Computed values

Calculations on cubic caesium lead bromide (ε_[001] = -1.5%, uniaxial) with DFT (r2SCAN) yield an average electron effective mass of 0.22 m_e.
With hybrid DFT (HSE06), we obtain for FeLa2LiO6 [R-3] (ε_[0001] = +0.75%, uniaxial) (remark: not the ground state) an average electron effective mass of 1.59 m_e.
Calculations on Ti4TaCu5 [P4/mmm] with DFT (PBEsol) yield a N(E) within ~0.2 eV of E_F of 1.116 states/eV per atom.
With r²SCAN+D3(BJ), we obtain for S10SnTi4 [C2/m] (+1.2% (001) biaxial strain) a theoretical minimum direct energy gap of 0.525 eV.
Calculations on Al2PAs [P4/mmm] with PET-MAD-S 1.6 (machine-learned potential) yield a cell volume per atom of 17.3 Å³/atom.
With DFT (LDA), we obtain for CdI2-type hafnium(IV) sulfide (ε_[0001] = +1%, uniaxial) an average electron effective mass of 0.56 m_e.
Calculations on C3Ge7 [Cm] with PET-OMAD-S (machine-learned potential) yield a bulk modulus K of 104 GPa.
Calculations on Ga4C2SSe [I-4] (on the lattice of Al4C2SSe) with optB88-vdW yield an average electron effective mass of 0.30 m_e.
Calculations on Mn2N [P63/mmc] with PET-OMat-S (machine-learned potential) (remark: without LO-TO splitting) yield a top zone-centre optical mode of 566 1/cm.
In the lab, unstrained CdS (wurtzite, P63mc) shows a band gap of 2.5 eV. With hybrid DFT (HSE06), we obtain for cadmium monosulfide (CdS) [R3m] (ε_[1-100] = -3%, uniaxial) a theoretical band gap of 2.13 eV.
Calculations on a sheet of TaMoS2Se2 with r²SCAN+rVV10 yield a N(E) within ~0.2 eV of E_F of 0.450 states/eV per atom.
With HISS, we obtain for InNZr2 [P6_3/mmc] (ε_[0001] = +1%, uniaxial) a N(E) within ~0.2 eV of E_F of 0.343 states/eV per atom, an energy difference ΔE with respect to the unstrained lattice of 1.220 meV/atom and an axial stress under uniaxial loading (tensile positive) of 1.836 GPa.
With MS2, we obtain for Ga5Al3Te3Se5 [P3m1] (+1.2% shear strain between [11-20] and [1-100]) a theoretical band gap of 0.70 eV.
With mBJ, we obtain for AlN8Sc7 [Imm2] (under 8 GPa) a harmonic average of the effective mass of holes over crystal directions of 0.416 m_e.
With r²SCAN+rVV10, we obtain for Y3PdNiCuSi3 [P-6] (+2.4% biaxial strain in the (0001) plane) a N(E) within ~0.2 eV of E_F of 0.292 states/eV per atom, an energy difference ΔE with respect to the unstrained lattice of 9.724 meV/atom and a mean in-plane stress σ_∥ (positive = tensile) of 3.682 GPa.
With hybrid DFT (HSE06), we obtain for MgOSc2 [R-3m] an E_f of -1.51 eV per atom.
Calculations on CrTiNbN3 [I4mm] with hybrid DFT (HSE06) (remark: not the ground state) yield a magnetic moment per atom of 0.44 μB/atom.
With optB88-vdW, we obtain for Rb3NbSeTe3 [R3m] a cell volume per atom of 40.9 Å³/atom.
With hybrid DFT (HSE06), we obtain for AlGaHf6P [P-6] a cell volume per atom of 19.4 Å³/atom.
Calculations on Cu3PtTi4 [Pmm2] with DFT (r2SCAN) yield a density of 8.213 g/cm³, an average distance from each atom to its closest neighbor of 2.597 Å, a length of lattice vector a of 3.157 Å, a b of 6.256 Å, a unit-cell parameter c of 5.909 Å and an average Pt-site bond length (14 nearest neighbors) of 2.839 Å.
Calculations on CSi8Sn [R3m] with DFT (PBEsol) yield a cell volume per atom of 19.2 Å³/atom.
Calculations on W3Ti2Si2C7 [R3m] (+2% uniaxial strain along [0001]) with DFT (r2SCAN) yield a mean transverse strain ε_trans of -0.624 %.
With vdW-DF-cx, we obtain for MgCd3Te4 [P-4m2] a theoretical band gap of 1.15 eV.
With DFT (PBEsol), we obtain for TaSbO5 [Pmc21] a bulk modulus K of 193 GPa.